Within r2SCAN+rVV10, Si₂C₂H₃Cl₅ (#2) is found to have a band centre from the valence band top (filled shells, Cl 3p) of -2.32 eV.

Within r²SCAN, Ce₃MnGaS₇ (#173) is found to have a band centre from the valence band top (filled shells, Ga 4s) of -8.63 eV, an electrons per atom (filled shells, Ga 4p) of 1.6, an electrons per atom (filled shells, S 3p) of 4.7 and a band centre from the valence band top (filled shells, S 3p) of -3.23 eV.

PbMn₂I₈ (#12) was studied in r2SCAN+U+rVV10, where its band centre from the valence band top (filled shells, I 5p) equals -1.70 eV.

Cs2CaThS4 (P2/m) was studied in r2SCAN+rVV10, where its band centre from the valence band top (filled shells, S 3p) equals -1.23 eV.

silver thiogallate (#31) was studied in r²SCAN, where its band centre from the valence band top (filled shells, S 3p) equals -4.07 eV.

LaScTe₃ (#62) was studied in r2SCAN+rVV10, where its band centre from the valence band top (filled shells, Te 5s) equals -11.17 eV, its electrons per atom (filled shells, Te 5p) equals 4.6 and its band centre from the valence band top (filled shells, Te 5p) equals -2.79 eV.

UBrCl₂ (#63) was studied in r2SCAN+rVV10, where its band centre from the valence band top (filled shells, Cl 3p) equals -4.81 eV.

SrCuInP₂ (#12) was studied in r²SCAN, where its band centre from the valence band top (filled shells, P 3p) equals -3.04 eV.

Tl₂Ag₂SnTe₄ (#42) was studied in r2SCAN+rVV10, where its band centre from the valence band top (filled shells, Sn 5s) equals -8.05 eV, its electrons per atom (filled shells, Sn 5p) equals 2.3, its electrons per atom (filled shells, Te 5s) equals 1.8, its band centre from the valence band top (filled shells, Te 5s) equals -10.97 eV, its electrons per atom (filled shells, Te 5p) equals 4.4 and its band centre from the valence band top (filled shells, Te 5p) equals -2.32 eV.

Cs₂LiGaAs₂ (#72) was studied in r2SCAN+rVV10, where its band centre from the valence band top (filled shells, As 4s) equals -9.69 eV, its electrons per atom (filled shells, As 4p) equals 4.3 and its band centre from the valence band top (filled shells, As 4p) equals -1.54 eV.

Tl₃Sc₃ZrTe₈ (#166) was studied in r2SCAN+rVV10, where its band centre from the valence band top (filled shells, Zr 4d) equals -3.16 eV, its electrons per atom (filled shells, Te 5s) equals 1.7, its band centre from the valence band top (filled shells, Te 5s) equals -11.40 eV, its electrons per atom (filled shells, Te 5p) equals 4.6 and its band centre from the valence band top (filled shells, Te 5p) equals -2.90 eV.

La₂SeS₂ (#164) was studied in r2SCAN+rVV10, where its band centre from the valence band top (filled shells, S 3p) equals -1.88 eV.

AgBiMgCl₆ (#163) was studied in r2SCAN+rVV10, where its band centre from the valence band top (filled shells, Cl 3p) equals -2.45 eV.

Na₃Ba₂YbBiSb₂ (#38) was studied in r2SCAN+rVV10, where its band centre from the valence band top (filled shells, Bi 6s) equals -10.78 eV, its electrons per atom (filled shells, Bi 6p) equals 4.6, its band centre from the valence band top (filled shells, Bi 6p) equals -2.19 eV, its electrons per atom (filled shells, Sb 5s) equals 1.7, its band centre from the valence band top (filled shells, Sb 5s) equals -9.02 eV and its electrons per atom (filled shells, Sb 5p) equals 4.6.

Within r2SCAN+U, RbLi₂PuCl₆ (#148) is found to have a band centre from the valence band top (filled shells, Cl 3p) of -2.80 eV.

Within r2SCAN+U+rVV10, RbTl₂MoBr₆ (#14) is found to have a band centre from the valence band top (filled shells, Mo 4d) of -2.72 eV, an electrons per atom (filled shells, Br 4p) of 5.4 and a band centre from the valence band top (filled shells, Br 4p) of -1.96 eV.

Ca₂Ag₂US₆ (#12) was studied in r2SCAN+rVV10, where its band centre from the valence band top (filled shells, S 3p) equals -2.47 eV.

ordered Cs₀.₅Li₀.₅TlBr₄ (#155) was studied in r2SCAN+rVV10, where its band centre from the valence band top (filled shells, Br 4p) equals -1.35 eV.

Within r²SCAN, La5CuS8 (I-4) is found to have a band centre from the valence band top (filled shells, S 3p) of -2.82 eV.

CdGeAsP (I212121) was studied in r²SCAN, where its band centre from the valence band top (filled shells, As 4s) equals -10.80 eV, its electrons per atom (filled shells, As 4p) equals 3.9, its band centre from the valence band top (filled shells, As 4p) equals -2.67 eV, its electrons per atom (filled shells, P 3p) equals 4.0 and its band centre from the valence band top (filled shells, P 3p) equals -2.95 eV.

K₂Tl₃Cl₅ (#12) was studied in r2SCAN+rVV10, where its band centre from the valence band top (filled shells, Cl 3p) equals -1.64 eV.

Within r2SCAN+rVV10, RbTlAu₂Se₂ (#38) is found to have a band centre from the valence band top (filled shells, Au 5d) of -3.53 eV, an electrons per atom (filled shells, Se 4p) of 4.7 and a band centre from the valence band top (filled shells, Se 4p) of -2.51 eV.

Within r2SCAN+rVV10, Lu4Po3S4 (C2/m) is found to have a band centre from the valence band top (filled shells, S 3p) of -3.06 eV.

ordered CsDySe₁.₅S₀.₅ (#156) was studied in r2SCAN+rVV10, where its band centre from the valence band top (filled shells, S 3p) equals -1.89 eV.